Computed values

At the DFT-r2SCAN level, a Zn atom (neighbours O at 1.91, 1.98 and 2.06 Å; H at 1.65 Å; nearest metal Zn at 2.69 Å; 1.65 Å from the defect) at an O vacancy holding one H (charge +1; as H on metal; the missing O was bonded to 1 In and 3 Zn; nearest metals Zn at 2.0 Å, Zn at 2.1 Å, In at 2.4 Å, Zn at 2.8 Å and Zn at 3.4 Å) in In-Zn-O in the amorphous phase (In:Zn at. ratio 1:3) (remark: not checked against measurements; a learned potential made the glass; without the cell's charged background, about 0.2 eV higher per unit of positive charge; with the core hole its sign may differ) shows a Zn 1s binding energy shift without final-state effects, relative to the Zn average in the defect-free film of 0.95 eV and an initial-state Zn 1s core-level binding energy shift relative to the same atom in the defect-free structure of 0.56 eV.
At the HSE06 on r2SCAN geometries level, an O atom (bonded to 1 In and 2 Ga; 2.53 Å from the defect) at an O vacancy holding one H (charge +1; as H on metal; the missing O was bonded to 3 Ga; nearest metals Ga at 1.6 Å, Ga at 2.8 Å, Ga at 2.9 Å, In at 3.1 Å and Ga at 3.5 Å) in In-Ga-O in the amorphous phase (In:Ga at. ratio 1:2) (remark: such values missed their lab check; a learned potential made the glass) shows a C_Q (e²qQ/h) of ¹⁷O of 5.20 MHz.